Compound & Symmetry & Functional & Result \\
\hline
orthorhombic Y$_6$Rh$_5$Ir & Cmmm & r2SCAN meta-GGA & absorption cross section per unit volume of a small sphere in water from 400 to 700 nm 24 μm²/μm³; absorption cross section per unit volume of a small sphere in water from 700 to 1350 nm 5.7 μm²/μm³ \\
C14 CrBe$_2$ & - & r2SCAN meta-GGA & principal component of the electric field gradient at the chromium site -0.40 ×10²¹ V/m²; (V$_{xx}$ − V$_{yy}$)/V$_{zz}$ at the Cr site 0.00; absolute value of the nuclear quadrupole coupling constant of chromium 1.44 MHz; highest ν$_{NQR}$(Cr) 0.720 MHz \\
tetragonal Ti$_2$Ru$_5$SiB$_2$ & P4/mbm & r2SCAN meta-GGA & average QTAIM atomic volume of Ti 9.3 Å^3; average QTAIM atomic volume of Ru 15.7 Å^3; average QTAIM atomic volume of Si 10.6 Å^3; average QTAIM atomic volume of B 7.2 Å^3 \\
orthorhombic magnesium hydroxyfluoride & P2$_1$2$_1$2$_1$ & r2SCAN shifted to the HSE06 gap & refractive index n along [100] at λ = 589 nm 1.49; real part of the refractive index for E ∥ b at 589 nm 1.49; refractive index along the c axis at 589 nm 1.48 \\
monoclinic AgRhCl$_4$ & C2/m & r2SCAN with spin–orbit coupling & valence-band spin splitting 0.00 meV; linear-in-k valence-band spin-splitting parameter 0.00 eV Å; conduction band spin-splitting energy 0.00 meV; k-linear conduction-band spin-splitting coefficient 0.00 eV Å \\
LaMg2Ag2In2 & R-3m & r2SCAN meta-GGA & closest Ag–In contact distance 2.82 angstrom; closest Mg–Ag contact distance 2.83 angstrom; closest La–In contact distance 3.35 angstrom \\
monoclinic AgMgInSe$_3$ & Cm & r2SCAN+rVV10 & single-crystal elastic constant C11 81.2 GPa; single-crystal elastic constant C12 36.7 GPa; single-crystal elastic constant C13 41.7 GPa; single-crystal elastic constant C22 74.9 GPa; single-crystal elastic constant C23 43.3 GPa; single-crystal elastic constant C33 68.1 GPa \\
orthorhombic Ba$_2$CuSnS$_5$ & Cmc2$_1$ & r2SCAN+rVV10 & mean Bader effective charge Q$_B$ of Ba 1.48 e; mean Bader effective charge Q$_B$ of Cu 0.62 e; mean Bader effective charge Q$_B$ of Sn 1.65 e; mean Bader effective charge Q$_B$ of S -1.05 e \\